Calculated properties

Within PBEsol, orthorhombic Ti8SnO (space group C222_1) is found to have a bulk modulus K of 131 GPa.
Within PBEsol, tetragonal ZnHfTe (space group P4/nmm) is found to have a bulk modulus K of 93 GPa.
Within r2SCAN, half-Heusler HfNiSn is found to have a bulk modulus K of 138 GPa.
Within r2SCAN, orthorhombic Ti18Al5Sn7N9 (space group Amm2) is found to have a bulk modulus K of 144 GPa.